Computed values

[r2SCAN] C40 TiSi2: density = 4.12 g/cm^3, energy above the lowest-energy combination of other phases = 39 meV per atom, atomization energy per atom = 5.17 eV atom⁻¹, electronic density of states at the Fermi level N(EF) = 0.39 per eV per atom; vs measured: TiSi2 (orthorhombic, Fddd): density 4.13 g/cm³ (X-ray density)
[derived from AMSET without the carriers' screening of phonons (r²SCAN's bands fitted to HSE06's, with spin-orbit coupling), and from the phonons' Boltzmann equation (r²SCAN)] CuMg2GaTe4 in I-42m, tetragonal: maximum p-type thermoelectric figure of merit at 600 K (κL scaled from 300 K) = 0.242
[r2SCAN] CaBeSe2 in Fdd2, orthorhombic: density = 3.87 g/cm^3, energy above the lowest-energy combination of other phases = 162 meV per atom, atomization energy per atom = 4.20 eV atom⁻¹
[r2SCAN] Ta3GaC2 in P63/mmc: formation energy = -0.6 eV atom⁻¹